Calculated properties

| Crystal | Space group | Case | Method | Remark | Result | experiment |
|---|---|---|---|---|---|---|
| BaSnO3 | Pnma | - | HSE06 | doubtful: it relaxed to a cell whose proportions differ from the given one's by over 8% | theoretical electronic band gap 4.0 eV | BaSnO3 (cubic perovskite, Pm-3m): band gap = 3.0 eV (indirect, approximate) |
| NaScBi₂O₆ | R3 | -3% isotropic strain within the (0001) plane | HSE06 | - | theoretical electronic band gap 2.0 eV | - |
| Zn3SeTe2 | Pmm2 | - | PBEsol | without LO-TO splitting | top zone-centre optical mode 217 cm^-1 | - |
| TaAsO₅ | P4/nmm | -2.4% uniaxial strain parallel to [110] | r2SCAN | without LO-TO splitting | top zone-centre optical mode 1031 cm^-1 | - |
| Cs₂Sn₂Cl₅I | Amm2 | +1% isotropic strain within the (001) plane | HSE06 | - | lowest optical-branch frequency at the BZ center (negative for an imaginary mode) -107.2 cm^-1 | - |
| WRuCoIr | Pmmm | - | MS-B86bl | - | theoretical electronic band gap 0.0 eV | - |
| CsCuCdS2 | Cmme | on the lattice of CsCuCdSe2 | HSE06 | - | theoretical direct gap E_g,dir 3.134 eV | - |
| MgSe | P42/mnm | - | LDA | - | theoretical direct gap E_g,dir 2.373 eV | MgSe (zincblende, F-43m): band gap = 4.0 eV |
| Rb₃PSe₄ | I4̄3m | - | HSE06 | - | formation enthalpy -0.9 eV/atom | - |
| Sr₂CaO₃ | P3̄m1 | - | r2SCAN | - | formation enthalpy -3.1 eV/atom | - |
| AlB₂N₃ | Imm2 | under 20 GPa pressure | PET-OMAD-S (machine-learned potential) | - | average volume per atom 7 A^3/atom | - |
| V₃HfCN₃ | I4mm | constrained to the Ti₃HfCN₃ lattice | r2SCAN+D3(BJ) | - | density of states within about 0.2 eV of the Fermi energy 0.595 states/eV per atom; spin polarization P close to the Fermi level 50.23 %; max. atomic spin moment m_s 1.190 Bohr magnetons | - |
| Zr₃In₃Al₂ | P6̄2m | - | PBEsol | - | theoretical electronic band gap 0.0 eV | - |
| BaHOI | P6₃mc | - | r2SCAN | without LO-TO splitting | top zone-centre optical mode 3726 cm^-1 | - |
| CuPdIn | C2/m | constrained to the PtPdIn lattice | HSE06 | - | density of states within about 0.2 eV of the Fermi energy 0.317 states/eV per atom | - |
| CoAl₄ | R3̄m | - | HSE06 | doubtful: the run may have ended in a false, metastable or unconverged electronic or spin state; without LO-TO splitting | top zone-centre optical mode 353 cm^-1 | - |